DFT results

tetragonal Ba<sub>3</sub>TaTi<sub>2</sub>O<sub>9</sub> (P4/mmm, #123)
functional: SevenNet-l3i5 (machine-learned potential)
G<sub>H</sub>: 85.11 GPa
Young's modulus E in the Hill approximation: 211.8 GPa
elastic tensor component C<sub>11</sub>: 278.7 GPa
elastic tensor component C<sub>12</sub>: 99.35 GPa
elastic tensor component C<sub>13</sub>: 83.07 GPa
elastic tensor component C<sub>33</sub>: 183.4 GPa

cubic SnO (Fm-3m, #225)
functional: optB88-vdW
G<sub>H</sub>: 29.27 GPa
Young's modulus E in the Hill approximation: 79.10 GPa
ΔE (vs. P4/nmm phase): 423.9 meV/atom

tetragonal SrAl<sub>2</sub>Ag (P4/mmm, #123)
functional: PET-OMat-S (machine-learned potential)
G<sub>H</sub>: 23.34 GPa
Young's modulus E in the Hill approximation: 60.01 GPa
elastic tensor component C<sub>11</sub>: 53.82 GPa
elastic tensor component C<sub>12</sub>: 36.46 GPa
elastic tensor component C<sub>13</sub>: 40.72 GPa
elastic tensor component C<sub>33</sub>: 92.67 GPa

2H-SiGe
functional: optB88-vdW
G<sub>H</sub>: 55.60 GPa
Young's modulus E in the Hill approximation: 132.3 GPa